Computed values

Crystal	Symmetry	Theory	Result
TlLuF4	I4/mcm	r2SCAN	ρ 8.02 g/cc; atomisation energy per atom 5.18 eV per atom
NiFeF6	P4/mmm	r2SCAN+U	max. atomic moment 4.03 μB; magnitude of the spin polarisation P at the Fermi energy 100 %